Sr$_{3}$Ta$_{2}$O$_{7}$ in I4/mmm, vanadium on the tantalum site, site fraction 1/4 | HSE06 hybrid DFT | substitution energy E$_{sub}$ -2.73 eV
Ta$_{2}$WMoSe$_{8}$ in P3m1, $\mathrm{Sb_{Ta}}$ (site 2 of 2), site fraction 1/6 | HSE06+D3(BJ) (remark: doubtful: it includes the strain energy of another functional's geometry) | substitution energy E$_{sub}$ 4.52 eV
Y5Ir3 in P63/mcm, Hf substituting for Y (14-fold site), 1 in 20 | r2SCAN+rVV10 | substitution energy E$_{sub}$ -0.03 eV
CaIrInGa$_{2}$Al in Pmma, $\mathrm{Na_{Ca}}$, site fraction 1/4 | HSE06 hybrid DFT (remark: doubtful: it includes the strain energy of another functional's geometry) | substitution energy E$_{sub}$ 1.38 eV
Cd$_{5}$Hg$_{3}$Se$_{6}$Te$_{2}$ in P1, $\mathrm{As_{Te}}$ (next to 2 Cd and 2 Hg), site fraction 1/4 | HSE06 hybrid DFT | substitution energy E$_{sub}$ 1.63 eV
In$_{2}$Te$_{3}$ in Cm, $\mathrm{As_{Te}}$ (3-fold site), site fraction 1/21 | DFT (PBEsol) | substitution energy E$_{sub}$ 0.54 eV
Ti$_{4}$VAl$_{2}$C$_{3}$ in R$\bar{3}$m, $\mathrm{Cl_{C}}$ (next to 3 Ti and 3 V), site fraction 1/12 | r2SCAN+D3(BJ)-ATM | substitution energy E$_{sub}$ 2.54 eV
Ti$_{7}$CuAl$_{6}$ in P2/m, $\mathrm{Mo_{Ti}}$ (site 2 of 4), site fraction 1/14 | r2SCAN+SOC (remark: doubtful: it includes the strain energy of another functional's geometry) | substitution energy E$_{sub}$ 0.34 eV
VMn$_{3}$Te$_{8}$, $\mathrm{Ga_{Mn}}$ in a sheet, site fraction 1/9 | optB88-vdW (remark: doubtful: it includes the strain energy of another functional's geometry) | substitution energy E$_{sub}$ 0.32 eV
Nb5C4N in R-3m, Se substituting for N, 1 in 4 | MACE-MPA-0 (machine-learned potential) | substitution energy E$_{sub}$ 3.05 eV
Sn2GeTe4 in P-1, Al substituting for Sn, 1 in 10 | MACE-MPA-0 (machine-learned potential) | substitution energy E$_{sub}$ -0.30 eV
Y$_{4}$RhAl in F$\bar{4}$3m, $\mathrm{Ag_{Rh}}$, site fraction 1/4 | PET-OMat-S (machine-learned potential) | substitution energy E$_{sub}$ 1.58 eV
GaAl$_{3}$B$_{2}$P$_{6}$ in C2, $\mathrm{Ge_{P}}$ (next to 2 Al and 2 B), site fraction 1/18 | HSE06 hybrid DFT (remark: doubtful: it includes the strain energy of another functional's geometry) | substitution energy E$_{sub}$ 1.87 eV
IrIn$_{3}$ in P4$_{2}$/mnm, $\mathrm{Hg_{In}}$ (2-fold site), site fraction 1/24 | DFT-LDA (remark: doubtful: it includes the strain energy of another functional's geometry) | substitution energy E$_{sub}$ -0.30 eV
Ta$_{2}$NbW$_{5}$ in P$\bar{4}$m2, $\mathrm{Ti_{Nb}}$, site fraction 1/4 | PET-OMat-S (machine-learned potential) | substitution energy E$_{sub}$ -0.04 eV
Ga$_{3}$AlP$_{2}$As$_{2}$ in Amm2, $\mathrm{Ge_{As}}$, site fraction 1/8 | DFT (PBEsol) | substitution energy E$_{sub}$ 1.38 eV
ZrCo$_{3}$Si$_{2}$ in P6/mmm, $\mathrm{Sn_{Si}}$, site fraction 1/12 | vdW-DF2 (remark: doubtful: it includes the strain energy of another functional's geometry) | substitution energy E$_{sub}$ 2.51 eV
Ba2RhAgN in P4/mmm, P substituting for N, 1 in 6 | MACE-MPA-0 (machine-learned potential) | substitution energy E$_{sub}$ -0.93 eV
HfSn$_{4}$SSe$_{9}$, $\mathrm{Cl_{Se}}$ (site 2 of 9) in a sheet, site fraction 1/18 | r2SCAN+rVV10 | substitution energy E$_{sub}$ -1.22 eV
AlB2-type MgB$_{2}$ in P6/mmm, $\mathrm{Br_{B}}$, site fraction 1/48 | r2SCAN meta-GGA | substitution energy E$_{sub}$ 3.13 eV
PdNiF$_{6}$ in R$\bar{3}$, $\mathrm{Co_{Ni}}$, site fraction 1/4 | DFT-LDA (remark: doubtful: it includes the strain energy of another functional's geometry) | substitution energy E$_{sub}$ -0.36 eV
YRhZn$_{4}$ in F$\bar{4}$3m, $\mathrm{Sc_{Y}}$, site fraction 1/4 | DFT (PBEsol) | substitution energy E$_{sub}$ -0.04 eV
HfTaVC2 in R3m, B substituting for C (next to 3 Ta and 3 V), 1 in 14 | HSE06 hybrid DFT (remark: doubtful: it includes the strain energy of another functional's geometry) | substitution energy E$_{sub}$ 0.52 eV
D022 HfGa$_{3}$ in I4/mmm, $\mathrm{In_{Ga}}$ (site 2 of 2), site fraction 1/27 | DFT (PBEsol) | substitution energy E$_{sub}$ 0.51 eV
Sc$_{4}$TiN$_{4}$ in I4/m, $\mathrm{La_{Sc}}$, site fraction 1/16 | DFT (PBEsol) | substitution energy E$_{sub}$ 2.97 eV
α-MoB$_{2}$, $\mathrm{Sc_{Mo}}$, site fraction 1/8 | HSE06 hybrid DFT (remark: doubtful: it includes the strain energy of another functional's geometry) | substitution energy E$_{sub}$ -3.33 eV
RbCsBr2F2 in I4mm, K-on-Rb substitution, 1 in 5 | DFT (PBEsol) | substitution energy E$_{sub}$ 0.06 eV
InAl$_{2}$As$_{2}$Sb in P3m1, $\mathrm{S_{As}}$ (site 3 of 4), site fraction 1/12 | HSE06 hybrid DFT (remark: doubtful: it includes the strain energy of another functional's geometry) | substitution energy E$_{sub}$ 0.49 eV
Fe2Si3 in P-3m1, Ru substituting for Fe, 1 in 18 | optB86b-vdW (remark: doubtful: it includes the strain energy of another functional's geometry) | substitution energy E$_{sub}$ 0.42 eV
HgTeO$_{3}$ in P$\bar{1}$, $\mathrm{Ga_{Hg}}$ (5-fold site), site fraction 1/8 | SOGGA (remark: doubtful: it includes the strain energy of another functional's geometry) | substitution energy E$_{sub}$ -2.11 eV
MgZrRh in Pnma, $\mathrm{Ir_{Rh}}$, site fraction 1/8 | optB88-vdW (remark: doubtful: it includes the strain energy of another functional's geometry) | substitution energy E$_{sub}$ -0.24 eV
ScVO$_{4}$ in Cmcm, $\mathrm{Nb_{V}}$, site fraction 1/6 | AM05 (remark: doubtful: it includes the strain energy of another functional's geometry) | substitution energy E$_{sub}$ -0.57 eV